[rev-vdW-DF2] SiH3SiH2* on Si-terminated C54-TiSi2(111) precovered by Ti* at 17.6 nm⁻², lateral cell area: 1.36 nm² (remark: an adsorbate has partly split): minimum adsorbate–surface Si–Ti distance = 2.51 Å, minimum adsorbate–surface H–Ti distance = 1.93 Å, maximum Si-H bond length within the adsorbate = 1.65 Å, Si–Si bond length in the adsorbate = 2.85 Å